Calculated properties

Zn substituting for Ga at the 180° domain wall on (21-30) in wurtzite GaN, IDB* inversion domain boundary, kinks every 2½ unit cells, wall step by motion of these kinks, defect charge -1, 1 defect per 87 Å² of wall / r2SCAN on r2SCAN+rVV10 geometries (remark: not checked against measurements; uncorrected for its images' field, which can attract the wall) / activation energy of the single wall step that crosses the defect, taken in the easier direction: 1.071 eV / domain-wall step barrier through the defect, harder direction: 1.074 eV / overall energy barrier for the domain wall to pass the defect, easier direction: 1.246 eV / overall activation energy for the domain wall to cross the defect, harder direction: 1.289 eV
Mg substituting for Ga at the 180° domain wall on (11-20) in wurtzite GaN, armchair domain wall, defect charge -1, wall area per defect 114 Å², moving as a flat plane / r2SCAN+rVV10 (remark: not checked against measurements; uncorrected for its images' field, which can attract the wall) / activation energy of the single wall step that crosses the defect, taken in the easier direction: 2.184 eV / domain-wall step barrier through the defect, harder direction: 2.184 eV / overall energy barrier for the domain wall to pass the defect, easier direction: 2.304 eV / overall activation energy for the domain wall to cross the defect, harder direction: 2.305 eV